Calculated properties

Formula; Space group; Method; Interband contribution to ε_2 at 3 eV; Interband contribution to ε_2 at 5 eV
Sr₂CuZn₇; P4̄m2, #115; r²SCAN; 6.0; 4.3